DFT-r2SCAN run on RuAl (CsCl prototype), Σ5 (310)[001] symmetric tilt GB, Cl on Ru site, replacing ruthenium 3.6 Å from the grain-boundary plane, one solute atom for every 0.84 nm² (remark: not checked against measurements) finished: segregation energy relative to a substitutional site in bulk RuAl (negative = favorable segregation) = -0.11 eV